compound	system	method	remark	⟨Z*aa⟩ of Hf [e]	mean Born effective charge Z*bb of Hf [e]	average Born effective charge of Hf along the c axis [e]	⟨Z*aa⟩ of Ti [e]	mean Born effective charge Z*bb of Ti [e]	average Born effective charge of Ti along the c axis [e]
(Ca, Hf) co-substituted perovskite BaTiO₃ (6 Ca on Ba sites and 6 Hf on Ti sites per 8 formula units)	single SQS, fully relaxed, space group Cc, pseudocubic a ≤ b ≤ c	PBEsol on r²SCAN+rVV10 geometries	not checked against measurements	5.80	5.80	5.67	5.66	5.66	5.32